Compound & Case & Theory & Remark & Lattice thermal conductivity suppression (1 − κ$_L$/κ$_L$,0) at 300 K [%] & Thermal resistivity increment ΔW (300 K) [m K/kW] \\
\hline
zinc-blende BN & Zn at an interstitial site, with 1 × 10²⁰ cm⁻³ of charge-neutral defects & r²SCAN + T-matrix and Boltzmann transport & this method missed its lab check & 73 & 3.4 \\
wurtzite GaN & Mn on the Ga site, q = +2, S = 2/2, n$_{def}$ = 1×10²⁰ cm⁻³, without phonon–carrier scattering, orientational average & r²SCAN + T-matrix and Boltzmann transport & this method missed its lab check on dopants that give free carriers; the defect's scattering is probably a little low; leaves out scattering by the defect's spin or reorientation; the change in the bonds probably reaches beyond the atoms calculated & 35 & 2.2 \\